When Co2Cu3 (Immm) is calculated with MEAM (force field), the B$_0$ is 164 GPa.

When trigonal Pt$_4$O$_4$SeS$_3$ (P3m1, no. 156) is calculated with rVV10, the B$_0$ is 81 GPa.